HISS run on rhombohedral AlLaO3 (R-3c), nitrogen on the oxygen site (NO), N↑ − N↓ equivalent to 2 μB at q = +1 and 1 μB at q = 0 (remark: one charge is never the lowest (negative U); the spin is unsure) finished: mass-weighted structural difference ΔQ = (Σ mi ΔR_i²)^½ between charge states +1 and 0 = 2.65 amu^½ Å, largest shift in atomic position between the relaxed +1 and 0 charge states = 0.13 Å